Q: What does SevenNet-l3i5 (machine-learned potential) give for MnIr3 (Cmcm)?
A: The volume is 13.9 Å³ per atom.

Task: estimate the hybrid DFT (HSE06) result for Ti3ZrBi2P2 (P-6m2) (at 10 GPa).
Answer: volume 17.8 Å³ per atom

Task: estimate the hybrid DFT (HSE06) result for Nb7Ru (I4/mmm).
Answer: volume 17.1 Å³ per atom

Task: estimate the SevenNet-0 (machine-learned potential) result for AgFe2SbTe4 (Aem2) (-2.4% biaxial strain in the (001) plane).
Answer: volume 31.1 Å³ per atom

Q: What does WC give for CaAgTe2 (P4/mmm)?
A: The volume is 27.5 Å³ per atom.

Task: estimate the PET-OMAD-S (machine-learned potential) result for Be3HgS4 (P-43m).
Answer: volume 16.6 Å³ per atom

Q: What does CHGNet 0.3.0+D3(BJ) (machine-learned potential) give for Sc5CuSe6S2 (R3m)?
A: The volume is 22.6 Å³ per atom.

Task: estimate the PET-OMat-S (machine-learned potential) result for ZrTiO4 (P-42_1m) (+1% strain applied along the [001] axis).
Answer: volume 11.9 Å³ per atom